DFT results

δ-Al3Ni2
functional: r2SCAN
calculated density: 4.88 g/cm3
ΔE vs. competing phases: -25 meV/atom
E_coh per atom: 4.65 eV/atom
N(E_F): 0.23 per eV per atom
measured: density 4.9 g/cm³

ZrCuSiAs-type AsLaOZn
functional: r2SCAN
calculated density: 6.44 g/cm3
ΔE vs. competing phases: -132 meV/atom
E_coh per atom: 4.86 eV/atom

Ir6Ru4Sb11Te9 in P1
functional: r²SCAN+rVV10
calculated density: 9.93 g/cm3
ΔE vs. competing phases: 21 meV/atom
E_coh per atom: 4.61 eV/atom
N(E_F): 0.09 per eV per atom

AlBe2Gd3O8 in P21/c
functional: r2SCAN
calculated density: 7.23 g/cm3
ΔE vs. competing phases: 73 meV/atom
E_coh per atom: 6.67 eV/atom

As12Co4Tl in Im-3
functional: r2SCAN
calculated density: 7.72 g/cm3
E_coh per atom: 3.46 eV/atom
N(E_F): 0.438 per eV per atom

Hf8Li15N16 in P3m1
functional: r2SCAN
calculated density: 7.40 g/cm3
ΔE vs. competing phases: 35 meV/atom
E_coh per atom: 5.21 eV/atom
N(E_F): 0.20 per eV per atom

BaN2Ti in Pbca
functional: r2SCAN
calculated density: 5.20 g/cm3
ΔE vs. competing phases: 39 meV/atom
E_coh per atom: 5.56 eV/atom

coesite (O2Si)
functional: r²SCAN+rVV10
calculated density: 2.94 g/cm3
ΔE vs. competing phases: 5 meV/atom
E_coh per atom: 6.55 eV/atom
measured: density 2270 kg/m³, or 2.27 g/cm³ (α tridymite), cohesive energy 6.3685 eV per atom (coesite, 0 K)

Ir2Ti in Cmmm
functional: r2SCAN
calculated density: 16.49 g/cm3
ΔE vs. competing phases: 1 meV/atom
E_coh per atom: 7.14 eV/atom
N(E_F): 0.56 per eV per atom

CdO3Ra2 in C2/c
functional: r²SCAN+rVV10
calculated density: 8.40 g/cm3
ΔE vs. competing phases: 1 meV/atom
E_coh per atom: 4.38 eV/atom

Al5N4Zr8 in P63/m
functional: r2SCAN
calculated density: 5.66 g/cm3
ΔE vs. competing phases: 80 meV/atom
E_coh per atom: 6.01 eV/atom
N(E_F): 0.27 per eV per atom

ordered In0.5Ga0.5As in Pmn21
functional: r²SCAN+rVV10
calculated density: 5.51 g/cm3
ΔE vs. competing phases: 15 meV/atom
E_coh per atom: 3.34 eV/atom

Sc2ZrN3 in I4/mmm
functional: r2SCAN
calculated density: 5.33 g/cm3
ΔE vs. competing phases: 2 meV/atom
E_coh per atom: 6.83 eV/atom
N(E_F): 0.18 per eV per atom

AgF6Li in P-31c
functional: r²SCAN+rVV10
calculated density: 3.79 g/cm3
ΔE vs. competing phases: 32 meV/atom
E_coh per atom: 2.71 eV/atom

BCTi2 in Cmcm
functional: LDA
calculated density: 4.89 g/cm3
ΔE vs. competing phases: 46 meV/atom
N(E_F): 0.38 per eV per atom

In2OSc4 in I4/mmm
functional: r2SCAN
calculated density: 4.93 g/cm3
ΔE vs. competing phases: 54 meV/atom
E_coh per atom: 4.65 eV/atom
N(E_F): 0.19 per eV per atom

Cs2BaSc9Hf6N18 in P-31m
functional: r2SCAN
calculated density: 7.53 g/cm3
E_coh per atom: 6.40 eV/atom
N(E_F): 0.09 per eV per atom

Ti2TaAu2N2 in R-3m
functional: r2SCAN
calculated density: 12.46 g/cm3
E_coh per atom: 5.85 eV/atom
N(E_F): 0.611 per eV per atom

Bi2PbTe7 in P-3m1
functional: r²SCAN+rVV10
calculated density: 7.28 g/cm3
ΔE vs. competing phases: 36 meV/atom
E_coh per atom: 2.77 eV/atom

SeSi4Sr3 in Pnma
functional: r2SCAN
calculated density: 3.43 g/cm3
ΔE vs. competing phases: 47 meV/atom
E_coh per atom: 4.19 eV/atom

BCuSe2 in P-4m2
functional: r²SCAN+rVV10
calculated density: 5.74 g/cm3
ΔE vs. competing phases: 133 meV/atom
E_coh per atom: 4.05 eV/atom

Gd2IrO6 in P212121
functional: r2SCAN
calculated density: 8.30 g/cm3
ΔE vs. competing phases: -26 meV/atom
E_coh per atom: 6.03 eV/atom

LaSSeY in R3m
functional: PBEsol
calculated density: 5.88 g/cm3
ΔE vs. competing phases: 55 meV/atom
N(E_F): 0.21 per eV per atom

HgSe2W in P63/mmc
functional: r²SCAN+rVV10
calculated density: 10.00 g/cm3
ΔE vs. competing phases: 26 meV/atom
E_coh per atom: 4.07 eV/atom

AlPtSi in Cmce
functional: r2SCAN
calculated density: 8.75 g/cm3
ΔE vs. competing phases: 76 meV/atom
E_coh per atom: 5.37 eV/atom
N(E_F): 0.23 per eV per atom

CsGe4Nb16Te16 in P4/m
functional: r²SCAN+rVV10
calculated density: 6.17 g/cm3
ΔE vs. competing phases: 3 meV/atom
E_coh per atom: 5.10 eV/atom
N(E_F): 0.11 per eV per atom

Au2ErTm in Fm-3m
functional: r2SCAN
calculated density: 13.80 g/cm3
ΔE vs. competing phases: 30 meV/atom
N(E_F): 0.49 per eV per atom

CsGaO2 in I-42d
functional: r²SCAN+rVV10
calculated density: 5.57 g/cm3
ΔE vs. competing phases: -119 meV/atom
E_coh per atom: 4.43 eV/atom

N4Ti3Zn in R3m
functional: r2SCAN
calculated density: 5.49 g/cm3
ΔE vs. competing phases: 46 meV/atom
E_coh per atom: 5.80 eV/atom
N(E_F): 0.23 per eV per atom

ScRh3Ge2 in P63/mmc
functional: r2SCAN
calculated density: 9.12 g/cm3
ΔE vs. competing phases: 9 meV/atom
E_coh per atom: 5.52 eV/atom
N(E_F): 0.32 per eV per atom

Nb2O10Sr5 in Pc
functional: r²SCAN+rVV10
calculated density: 5.25 g/cm3
ΔE vs. competing phases: 27 meV/atom
E_coh per atom: 6.23 eV/atom

Al2In4MgP8Si in P2
functional: r²SCAN+rVV10
calculated density: 3.69 g/cm3
ΔE vs. competing phases: 25 meV/atom
E_coh per atom: 3.79 eV/atom